First-principles data

Formula  Space group  System  lab value  Theory  Result
chalcopyrite-type ZGP  -  Nb substituting for Ge, site fraction 1/8  undoped ZnGeP2 (chalcopyrite, I-42d): band gap = 2.2 eV (0 K, direct)  DFT (r2SCAN)  theoretical widest gap near the Fermi level 0.289 eV; theoretical gap between filled and empty levels 0.228 eV
Pd2P  P31m  Zn substituting for Pd (11-fold site), 1 in 18  -  hybrid DFT (HSE06)  density of states within about 0.4 eV of the Fermi level 0.374 states/eV per atom